When Ir<sub>6</sub>NpU (P4/mmm, #123) is calculated with r2SCAN, the Np 5f orbital occupancy per atom is 3.9, the centroid of the occupied Np 5f PDOS (E<sub>F</sub> = 0) is -1.11 eV, the Ir 5d orbital occupancy per atom is 7.7 and the centroid of the occupied Ir 5d PDOS (E<sub>F</sub> = 0) is -3.36 eV. We ran r2SCAN+rVV10 on RbScGeS3 (P21/m) and found that its S 3p orbital occupancy per atom is 4.8 and its VBM-referenced center of mass of the occupied S 3p partial DOS is -2.88 eV. When WMnCoIr (Pmmm) is calculated with r2SCAN, the Ir 5d orbital occupancy per atom is 7.9 and the centroid of the occupied Ir 5d PDOS (E<sub>F</sub> = 0) is -3.94 eV. We ran r2SCAN+U+rVV10 on MnCoTlCl<sub>6</sub> (P1, #1) and found that its Tl 6s orbital occupancy per atom is 1.9, its VBM-referenced center of mass of the occupied Tl 6s partial DOS is -3.03 eV, its Tl 6p orbital occupancy per atom is 0.7, its Co 3d orbital occupancy per atom is 7.2, its VBM-referenced center of mass of the occupied Co 3d partial DOS is -3.31 eV and its Mn 3d orbital occupancy per atom is 5.1. When In<sub>2</sub>Mg<sub>2</sub>Sr (P4/nmm, #129) is calculated with r2SCAN, the In 5s orbital occupancy per atom is 1.5, the centroid of the occupied In 5s PDOS (E<sub>F</sub> = 0) is -5.36 eV, the In 5p orbital occupancy per atom is 3.2 and the centroid of the occupied In 5p PDOS (E<sub>F</sub> = 0) is -1.67 eV. We ran r2SCAN on ScYO<sub>2</sub>S (P2<sub>1</sub>/m, #11) and found that its Y 4d orbital occupancy per atom is 1.4, its VBM-referenced center of mass of the occupied Y 4d partial DOS is -2.99 eV, its Sc 3d orbital occupancy per atom is 1.3, its VBM-referenced center of mass of the occupied Sc 3d partial DOS is -3.10 eV, its O 2p orbital occupancy per atom is 4.9 and its VBM-referenced center of mass of the occupied O 2p partial DOS is -3.00 eV. We ran r2SCAN on Ir<sub>5</sub>MoMg<sub>2</sub>B<sub>2</sub> (P4/mbm, #127) and found that its Mo 4d orbital occupancy per atom is 5.1, its centroid of the occupied Mo 4d PDOS (E<sub>F</sub> = 0) is -3.48 eV, its Ir 5d orbital occupancy per atom is 8.0, its centroid of the occupied Ir 5d PDOS (E<sub>F</sub> = 0) is -3.68 eV, its B 2p orbital occupancy per atom is 2.7 and its centroid of the occupied B 2p PDOS (E<sub>F</sub> = 0) is -5.63 eV. When Sr2Cu(PO4)2 (C2/m) is calculated with r2SCAN, the Cu 3d orbital occupancy per atom is 9.2, the VBM-referenced center of mass of the occupied Cu 3d partial DOS is -1.97 eV, the P 3p orbital occupancy per atom is 1.0, the VBM-referenced center of mass of the occupied P 3p partial DOS is -5.27 eV, the O 2p orbital occupancy per atom is 5.1 and the VBM-referenced center of mass of the occupied O 2p partial DOS is -3.06 eV. When GaLaSr (Pnma, #62) is calculated with r2SCAN, the La 5d orbital occupancy per atom is 2.4, the centroid of the occupied La 5d PDOS (E<sub>F</sub> = 0) is -1.51 eV, the La 4f orbital occupancy per atom is 0.1, the centroid of the occupied La 4f PDOS (E<sub>F</sub> = 0) is -0.86 eV, the Ga 4s orbital occupancy per atom is 1.3 and the centroid of the occupied Ga 4s PDOS (E<sub>F</sub> = 0) is -5.74 eV. We ran r2SCAN on Pb3O(OH)2I2 (C2/m) and found that its H 1s orbital occupancy per atom is 0.3, its VBM-referenced center of mass of the occupied H 1s partial DOS is -6.13 eV, its I 5p orbital occupancy per atom is 5.4 and its VBM-referenced center of mass of the occupied I 5p partial DOS is -1.27 eV. When Au<sub>3</sub>RuNb<sub>12</sub> (Pmmm, #47) is calculated with r2SCAN, the Nb 4d orbital occupancy per atom is 4.3, the centroid of the occupied Nb 4d PDOS (E<sub>F</sub> = 0) is -2.10 eV, the Ru 4d orbital occupancy per atom is 7.2, the centroid of the occupied Ru 4d PDOS (E<sub>F</sub> = 0) is -2.77 eV, the Au 5d orbital occupancy per atom is 9.4 and the centroid of the occupied Au 5d PDOS (E<sub>F</sub> = 0) is -5.74 eV. We ran r2SCAN on Pd3PtSb2 (Cmc21) and found that its Pd 4d orbital occupancy per atom is 9.4, its centroid of the occupied Pd 4d PDOS (E<sub>F</sub> = 0) is -3.06 eV, its Pt 5d orbital occupancy per atom is 9.1, its centroid of the occupied Pt 5d PDOS (E<sub>F</sub> = 0) is -3.69 eV, its Sb 5s orbital occupancy per atom is 1.6 and its centroid of the occupied Sb 5s PDOS (E<sub>F</sub> = 0) is -10.31 eV.